formula	case	theory	remark	energy relative to the polar Pca21 phase [meV per formula unit]
monoclinic HfO2 (P21/c) alloyed with La and V at 9.38% and 9.38% of the metal sites, respectively	zero external stress, random alloy modelled by one Hf26La3V3O64 SQS	r²SCAN+rVV10	not checked against measurements; the polar phase is strongly distorted	13.0
Na-doped antipolar orthorhombic Pbca Hf0.5Zr0.5O2 with 6.25% Na on the cation sites and 4.69% charge-compensating O vacancies on the O sites	zero external stress, random alloy modelled by one Hf15Zr15Na2O61 SQS	HSE06 on r²SCAN+rVV10 geometries	not checked against measurements	-20.6